BaRh6Si4 (space group P-6m2, hexagonal) was studied in r²SCAN, where its room-temperature resistivity equals 28.6 μΩ cm.